First-principles data

α-Al2O3 [R-3c], substitutional calcium on the aluminum site, charge +1, spin 1, about C1 symmetry, nucleus: Al with 6 O at 1.80 to 2.12 Å, 2.12 Å from the atom with the most spin by hybrid DFT (HSE06) -> quadrupole coupling eQVzz/h of ²⁷Al -6.72 MHz, field-gradient asymmetry η 0.82, net spin on the atom (in its Voronoi cell) -0.007 electrons, net s spin on the atom (in its PAW sphere) -0.003 electrons, net p spin on the atom (in its PAW sphere) -0.004 electrons, net d spin on the atom (in its PAW sphere) -0.001 electrons
orthorhombic TiSi2 [Cmcm], substitutional palladium on the titanium site by optB86b-vdW on r2SCAN geometries (remark: not checked against measurements) -> solution energy (against bulk Pd and bulk Ti) 2.55 eV